Simulation summary

bilayer with PtSSe on top of PtTeS | r2SCAN+rVV10 with HSE06 band edges (remark: this method failed a lab check: barrier for holes) | valence band offset ΔEv (positive if lower in the top layer) -0.234 eV
bilayer with BiBrTe on top of MoSi2N4 | r2SCAN+rVV10 with HSE06 band edges (remark: this method failed a lab check: barrier for holes) | valence band offset ΔEv (positive if lower in the top layer) -0.162 eV
bilayer with MoSi2N4 on top of BiClTe | r2SCAN+rVV10 with HSE06 band edges (remark: this method failed a lab check: barrier for holes) | valence band offset ΔEv (positive if lower in the top layer) 0.127 eV
bilayer with gallium selenide on top of bismuth tellurobromide | r2SCAN+rVV10 with HSE06 band edges (remark: this method failed a lab check: barrier for holes) | valence band offset ΔEv (positive if lower in the top layer) -0.548 eV
bilayer with bismuth tellurobromide on top of platinum diselenide | r2SCAN+rVV10 with HSE06 band edges (remark: this method failed a lab check: barrier for holes) | valence band offset ΔEv (positive if lower in the top layer) 1.024 eV
bilayer with bismuth tellurobromide on top of tungsten sulfoselenide | r2SCAN+rVV10 with HSE06 band edges (remark: this method failed a lab check: barrier for holes) | valence band offset ΔEv (positive if lower in the top layer) 0.975 eV
bilayer with GeBi2Te4 on top of hafnium diselenide | r2SCAN+rVV10 with HSE06 band edges (remark: this method failed a lab check: barrier for holes) | valence band offset ΔEv (positive if lower in the top layer) -0.498 eV
antimonene on BiTeI | r2SCAN+rVV10 with HSE06 band edges (remark: unreliable, as it has next to no gap; this method failed a lab check: barrier for holes) | valence band offset ΔEv (positive if lower in the top layer) -1.376 eV
bilayer with bismuth tellurobromide on top of tin diselenide | r2SCAN+rVV10 with HSE06 band edges (remark: this method failed a lab check: barrier for holes) | valence band offset ΔEv (positive if lower in the top layer) 0.407 eV
bilayer with bismuth triiodide on top of lead iodide | r2SCAN+rVV10 with HSE06 band edges (remark: this method failed a lab check: barrier for holes) | valence band offset ΔEv (positive if lower in the top layer) 0.016 eV
bilayer with BiBrTe on top of arsenene | r2SCAN+rVV10 with HSE06 band edges (remark: this method failed a lab check: barrier for holes) | valence band offset ΔEv (positive if lower in the top layer) 0.169 eV
bilayer with GeBi2Te4 on top of Sb2Te2Se | r2SCAN+rVV10 with HSE06 band edges (remark: this method failed a lab check: barrier for holes) | valence band offset ΔEv (positive if lower in the top layer) 0.131 eV
Mo0.5W0.5Te2 on BiOI | r2SCAN+rVV10 with HSE06 band edges (remark: unreliable, as it has next to no gap; this method failed a lab check: barrier for holes) | valence band offset ΔEv (positive if lower in the top layer) -1.877 eV
bilayer with HfSSe on top of Bi2Te2S | r2SCAN+rVV10 with HSE06 band edges (remark: this method failed a lab check: barrier for holes) | valence band offset ΔEv (positive if lower in the top layer) 0.557 eV
bilayer with germanium diiodide on top of bismuth tellurobromide | r2SCAN+rVV10 with HSE06 band edges (remark: this method failed a lab check: barrier for holes) | valence band offset ΔEv (positive if lower in the top layer) -0.657 eV
BiTeCl on MoTe2 | r2SCAN+rVV10 with HSE06 band edges (remark: unreliable, as it has next to no gap; this method failed a lab check: barrier for holes) | valence band offset ΔEv (positive if lower in the top layer) 2.035 eV
PdS2 on ZrSe2 | r2SCAN+rVV10 with HSE06 band edges (remark: this method failed a lab check: barrier for holes) | valence band offset ΔEv (positive if lower in the top layer) 0.231 eV
MoTe2 on BiTeI | r2SCAN+rVV10 with HSE06 band edges (remark: unreliable, as it has next to no gap; this method failed a lab check: barrier for holes) | valence band offset ΔEv (positive if lower in the top layer) -1.181 eV
MgPSe3 on BiTeBr | r2SCAN+rVV10 with HSE06 band edges (remark: this method failed a lab check: barrier for holes) | valence band offset ΔEv (positive if lower in the top layer) -0.324 eV